hybrid DFT (HSE06) run on monoclinic Ag6 As1 P1 Se8 (Pm) (remark: doubtful: it includes the strain energy of another functional's geometry) finished: energy of mixing from Ag3PSe4 and Ag3AsSe4 in the Pmn21 structure = 0.497 meV/atom